Calculated properties

Within r2SCAN meta-GGA, Ta2AsP [Pmm2] is found to have a density of states within about 0.4 eV of the Fermi level of 0.171 states/eV per atom.

PtCoNi2Si8 [P4mm] was studied in optB88-vdW, where its density of states within about 0.4 eV of the Fermi level equals 0.218 states/eV per atom.